compound; symmetry; case; functional; remark; result
PdNiP; P4/nmm; (100) slab, 14.3 Å film; PBEsol; -; work function 5.1 eV
Cs2K2CdAsP; R3m; -; PBEsol; -; volume 41 Å³ per atom
MnO2; Pnnm; neutral interstitial Li atom, 24-atom cell, from the pure elements; PBEsol; -; defect formation energy -2.0 eV
ZrWMoN2; Cc; neutral Zr vacancy, 30-atom cell, from the pure elements; PBEsol; -; defect formation energy 3.2 eV
Pt4SSe5Te2; P1; neutral antisite Se on the Pt sublattice (site 4 of 4), 24-atom cell, from the pure elements; HSE06; doubtful: it includes the strain energy of another functional's geometry; defect formation energy 2.6 eV
La6PSb5; C2/m; (010) slab, 6.8 Å film; r²SCAN; -; "mean distance to the nearest neighbour 3.124 Å; distance between the film's outermost nuclei 4.710 Å; shortest distance between two atoms 2.984 Å"
Zn2InPN4; Pmn21; -; r²SCAN; doubtful: it includes the strain energy of another functional's geometry; energy of formation -0.4 eV per atom
HfZrV2S8; C2/m; -; r²SCAN+D3(BJ); -; "lattice constant a 12.02 Å; lattice constant b 6.944 Å; lattice constant c 5.726 Å; density 4.363 g/cm³; mean distance to the nearest neighbour 2.424 Å; β of the conventional cell 90.02 °"